trigonal BaYPd2Ga2 in #164 was studied in HSE, where its lowest optical phonon at the zone centre (negative if imaginary) equals 55.15 cm⁻¹.

rhombohedral Sr2LaBiO6 in #148 (constrained to the Ca2LaBiO6 lattice) was studied in GGA-PBEsol, where its lowest optical phonon at the zone centre (negative if imaginary) equals 70.05 cm⁻¹.